Within DD-PBE0 on r2SCAN+rVV10 geometries, perovskite SrZrO3 with 1 La_Sr and 1 Li_Sr substitutions in 8 formula units (lowest arrangement found, stress-free, space group Pm) (remark: not checked against measurements) is found to have a calculated band-gap energy of 5.87 eV. a lone In ad-atom directly on NiAl(110), with no layer in between was studied in r2SCAN+rVV10 (remark: this method missed its lab check on barriers; a lower route may have been missed), where its E_d (hopping, second easiest direction) equals 0.378 eV. The silver interstitial (Ag_i) in gallium(III) nitride (charge +2, spin 1/2, about Cs symmetry, nucleus: Ga with 4 N at 1.90 to 1.95 Å, 1.9 Å from the atom with the most spin) was studied in DD-PBE0 on HSE06 geometries (remark: the isotropic part lacks core polarization), where its gallium-69 contact hyperfine constant equals -77.0 MHz and its axial hyperfine coupling constant b of ⁶⁹Ga (with A∥ = a + 2b) equals -0.74 MHz. gaseous Ni(HCOO)(acac) (acac: acetylacetonate) was studied in ωB97M-V//ωB97X-D3(BJ) (remark: the singlet is spin-contaminated, so the true gap may be twice this; a ground state's spin is unsure), where its E(singlet) − E(triplet) equals 4.4 kJ/mol. Within r2SCAN on r2SCAN+rVV10 geometries, the adsorbed product of the step Ti(NMe2)4 → Ti(NMe2)3* + NMe2* on bare (111)-oriented iridium surface (coverage 0.98 per nm²) (remark: the product may have lower forms) is found to have a surface work function in the presence of the adsorbate of 3.30 eV. Interstitial Fe in rhombohedral BaTiO3 [R3m] was studied in DD-RSH-CAM (remark: this charge state isn't settled), where its nearest-neighbour Fe–O distance, charge state +4 equals 1.78 Å, its nearest-neighbour Fe–O distance, charge state +3 equals 1.81 Å, its nearest-neighbour Fe–O distance, charge state +2 equals 1.95 Å and its nearest-neighbour Fe–O distance, charge state -2 equals 1.94 Å. Within HISS, a chromium-for-lanthanum substitution (Cr_La) in A-type lanthana (net spin 3 μB at charge 0 and 4 μB at charge -1) is found to have a mass-weighted structural difference ΔQ = (Σ m_i ΔR_i²)^½ between charge states 0 and -1 of 9.10 amu^½ Å and a largest single-atom relaxation between charge states 0 and -1 of 0.89 Å. An indium-for-niobium substitution (In_Nb) in niobium disilicide [#180] was studied in optB86b-vdW on r2SCAN geometries (remark: not checked against measurements), where its solution energy of In relative to bulk In and bulk Nb equals 4.57 eV.